orthorhombic Cd4S3Se2Sr [#71] / HISS / computed smallest direct gap 2.004 eV
InGa5P5Sb [P3m1] / GFN1-xTB (tight binding) / K_0 69 GPa
L12 Ni3Fe [Pm-3m] / AM05 / near-Fermi-level density of states (DOS, window half-width ≈ 0.4 eV) 0.910 states/eV per atom / degree of spin polarisation around E_F -61.03 % / largest atomic spin magnetic moment 2.855 Bohr magnetons [experimental value: ordered moment 2.97 μB (Cu3Au type, for Fe, ordered, neutron diffraction)]
orthorhombic Li2NbO6Ta [#38], under biaxial strain of +1% in the (001) plane, other dimensions fixed / HSE06+BSE / binding energy of the lowest zero-momentum exciton 1.656 eV / photon energy of the first optically allowed exciton resonance 3.794 eV / index of refraction n at a wavelength of 589 nm accounting for electron-hole attraction 1.952
trigonal CsKRb2Te2 [#164] / revPBE0+SOC / computed smallest direct gap 3.118 eV
rhombohedral Co3GePdSi3 [#146] / PET-OMat-S (machine-learned potential) / shear modulus (VRH average) 71.70 GPa / VRH-averaged elastic modulus E 190.1 GPa / stiffness matrix element C11 276.5 GPa / stiffness matrix element C12 132.9 GPa / stiffness matrix element C13 129.0 GPa / stiffness matrix element C33 297.4 GPa
cubic HfV4Zr [#216], in the ZrV4W lattice / optB88-vdW (remark: doubtful: the average over energy may be far from the value at the Fermi level itself, and can even change the other way) / near-Fermi-level density of states (DOS, window half-width ≈ 0.2 eV) 1.697 states/eV per atom
tetragonal AlGaN2 [#115], 2.5 GPa / r²SCAN / lattice parameter a 3.128 angstrom / unit-cell parameter c 8.818 angstrom / density ρ 4.801 g/cm^3 / ⟨d_NN⟩ 1.905 angstrom / min. N–1NN distance 1.885 angstrom / longest N bond length in the first coordination shell 1.942 angstrom
orthorhombic As4Ga3In [#25], under biaxial strain of -0.5% in the (010) plane / AM05 / V/N 24 Å³ per atom
TiS2 [P63mc] / r²SCAN+D3(BJ) / lowest zone-centre optic mode frequency (negative when imaginary) 29.39 1/cm
orthorhombic C2HfLuSc [#44] / DFT-LDA (remark: doubtful: it includes the strain energy of another functional's geometry) / ΔE_mix vs. Immm Sc2HfC2 and Immm Lu2HfC2 9.988 meV atom⁻¹
tetragonal La2NiP2 [#139], under biaxial strain of +3% in the (100) plane / PBEsol+DMFT / maximum PM-phase persistent d-shell moment 0.253 Bohr magnetons / largest instantaneous d-shell moment m_inst 0.986 Bohr magnetons / quasiparticle mass renormalisation 1.351